1. tetragonal polymorph of ZrO2 (P42/nmc) with 6.25% of its cation sites taken by Mg and 6.25% by Mo, cell and ions relaxed to zero stress, single Zr28Mg2Mo2O64 SQS cell: DFT-PBEsol (remark: not checked against measurements; the tetragonal cell is distorted, and is tetragonal only on average; the cell is held, and may deform if free) mean optical permittivity 5.58